Computed values

We ran rev-vdW-DF2 on Ag3Zn (space group Pm-3m) (remark: without LO-TO splitting) and found that its ω_max(Γ) is 168 1/cm.